Within PET-OMat-S (machine-learned potential), Ta₂NbN₃ (P-6, No. 174) is found to have a ΔH_f of -1.14 eV/atom. Within SevenNet-0 (machine-learned potential), SnSi4Ge5 (I-4m2) is found to have a ΔH_f of 0.01 eV/atom. Within SevenNet-l3i5 (machine-learned potential), Pb₂TiSnO₆ (Pmm2, No. 25) is found to have a ΔH_f of -1.84 eV/atom. Within DFT-PBEsol, ordered MgS₀.₅Se₀.₅ (P3m1, No. 156) (remark: doubtful: it includes the strain energy of another functional's geometry) is found to have a ΔH_f of -1.31 eV/atom.